monoclinic IGZO (space group #10), Li–Al complex (LiZn–AlGa), an ordered alloy | HSE06 hybrid DFT | pairing energy ((Al(Ga)-Li(Zn))^+1 from Al(Ga)^0 + Li(Zn)^+1, positive if bound) -0.04 eV | pairing energy ((Al(Ga)-Li(Zn))^0 from Al(Ga)^0 + Li(Zn)^0, positive if bound) -0.08 eV | pairing energy ((Al(Ga)-Li(Zn))^-1 from Al(Ga)^0 + Li(Zn)^-1, positive if bound) 0.03 eV
gallium(III) nitride, vacancy–Zn complex (VGa–ZnGa) | HSE06 hybrid DFT (remark: Zn_Ga–v_Ga(0) can rearrange into a lower defect; the host may rearrange around Zn_Ga–v_Ga(0); Zn_Ga–v_Ga can rearrange into a lower defect) | pairing energy (neutral defects, positive if bound) 1.22 eV
theta-Al2O3 (space group C2/m), vacancy of Al next to interstitial H | HSE06 hybrid DFT (remark: v_Al(-3) may not be converged) | pairing energy (Fermi level in the middle of the gap, positive if bound) 3.14 eV
wurtzite AlN (space group P63mc), B on Al's site next to a vacancy of Al | HSE06 hybrid DFT (remark: B_Al–v_Al(+3) can rearrange into a lower defect; the host may rearrange around B_Al–v_Al(+3); B_Al–v_Al can rearrange into a lower defect; v_Al can rearrange into a lower defect) | pairing energy (Fermi level at the valence band maximum, positive if bound) 0.53 eV